Computed values

baddeleyite (ZrO2), Fe incorporated on the Zr sublattice (Fe_Zr), charge 0, spin 2, about C1 symmetry, nucleus: Zr with 7 O at 2.04 to 2.27 Å, 3.15 Å from the atom with the most spin; HSE06 hybrid DFT (remark: not checked against measurements; the ground state is unsure); quadrupolar coupling constant of ⁹¹Zr: -21.9 MHz; asymmetry parameter of the electric-field-gradient (EFG) tensor: 0.18